When RuRhAl2 (110) in P4/mmm, no. 123 (6.3 Å thick) is calculated with BLYP, the average DOS within approximately ±0.2 eV of the Fermi level is 0.755 states/eV per atom.